* alpha-quartz GeO2 [P3121], interstitial Br (Br_i) diffusion, path: the lowest for long-range travel along one line, charge +1: DFT-r2SCAN (remark: not checked against measurements) migration energy Em at ΔV/V0 = -1.5% (hydrostatic) 1.010 eV, migration energy Em at ΔV/V0 = +1.5% (hydrostatic) 0.951 eV, diffusion barrier at -2% equibiaxial strain in the (001) plane 1.058 eV, diffusion barrier at +2% equibiaxial strain in the (001) plane 0.905 eV, Em under [100] uniaxial stress at -1% strain (most favourable orientation) 0.974 eV, Em under [100] uniaxial stress at +1% strain (most favourable orientation) 0.931 eV